Computed values

[DFT-PBE] HgZn3S4 [P3m1], +0.75% biaxial strain in the (0001) plane (remark: doubtful): one-third of the trace of the high-frequency dielectric tensor = 6.873, n∞ (orientational average) = 2.622
[DFT-PBE] cubic silver tantalate: one-third of the trace of the high-frequency dielectric tensor = 6.587, n∞ (orientational average) = 2.567, ne − no = 0.000, lowest zone-center optical phonon frequency (negative if imaginary) = 31.24 cm⁻¹
[DFT-PBEsol] Tl3AsS3 [No. 160], [0001]–[11-20] shear strain: +4.5% (remark: doubtful): one-third of the trace of the high-frequency dielectric tensor = 11.40, n∞ (orientational average) = 3.377
[AM05] Ga2AlN3 [No. 186]: one-third of the trace of the high-frequency dielectric tensor = 5.406, n∞ (orientational average) = 2.325, ne − no = 0.036
[DFT-PBE] rock-salt barium selenide [No. 225]: one-third of the trace of the high-frequency dielectric tensor = 5.229, n∞ (orientational average) = 2.287, ne − no = 0.000; vs lab value: electronic permittivity 4.97 (rock-salt), refractive index 2.268 (B1, at 589 nm)
[DFT-r2SCAN] VCoSi [No. 216], +3% (001) biaxial strain, out-of-plane dimension fixed (remark: doubtful): one-third of the trace of the high-frequency dielectric tensor = 25.34, n∞ (orientational average) = 5.034
[DFT-PBEsol] ordered Ga0.5Al0.5As [No. 156] (remark: doubtful): one-third of the trace of the high-frequency dielectric tensor = 11.50, n∞ (orientational average) = 3.392
[r2SCAN+D4] ordered Mg0.2Zn0.8O [No. 12]: one-third of the trace of the high-frequency dielectric tensor = 4.343, n∞ (orientational average) = 2.084